- Hf4Zr3C7 (space group Cm), Si substituting for C (site 4 of 7), 1 in 21: HSE density of states within about 0.4 eV of the Fermi level 0.124 states/eV per atom
- As2SSe2 (space group C2/m, No. 12), Si atom occupying an As lattice site (6-fold site), 1/12 substitution: r2SCAN+D3(BJ) lattice constant b 3.694 Å, lattice constant c 9.358 Å, mean distance from the doped site to its 6 nearest neighbours 2.424 Å, change in volume per atom -1.197 %
- RuPt5Pd4 intermetallic (space group P4/mmm, No. 123), (110) surface plane, d_slab = 5.8 Å: HSE12s density of states within about 0.2 eV of the Fermi level 0.785 states/eV per atom
- Mn2TiS4 (space group Cm): GGA-PBEsol formation energy -0.98 eV per atom
- SnGe3Se8 (space group C2, No. 5): MACE-MPA-0 (machine-learned potential) formation energy -0.28 eV per atom
- calcium zinc germanide (CaZnGe) (space group P-6m2, No. 187), neutral Zn vacancy (site 1 of 2), vs. pure elements, 36 atoms/cell: PET-OMat-S (machine-learned potential) formation energy 1.13 eV
- ScAgZn2 intermetallic (space group Fm-3m, No. 225), (110) surface plane, d_slab = 9.0 Å: HSE12s density of states within about 0.2 eV of the Fermi level 0.308 states/eV per atom
- titanium vanadium chromium carbide (Ti2V2CrC5) (space group R3m, No. 160), neutral C vacancy (next to 3 Cr and 3 Ti), vs. pure elements, 40 atoms/cell: GGA-PBEsol formation energy -0.14 eV
- Ti2ZrMoSe8 (space group C2/m): r2SCAN+rVV10 density of states within about 0.4 eV of the Fermi level 0.308 states/eV per atom, spin polarisation near the Fermi level 50.54 %, largest spin moment on one atom 1.598 μB
- BaIrGa2 intermetallic (space group P63/mmc, No. 194), (10-10) surface plane, d_slab = 7.4 Å: SG4 (remark: doubtful: it includes the strain energy of another functional's geometry) surface energy 1.07 J/m²
- scandium monoantimonide (space group P63/mmc, No. 194): WC density of states within about 0.2 eV of the Fermi level 0.209 states/eV per atom
- VMo4Ir5 intermetallic (space group P4/mmm, No. 123), (110) surface plane, d_slab = 3.9 Å: GGA-PBEsol computed band gap 0.00 eV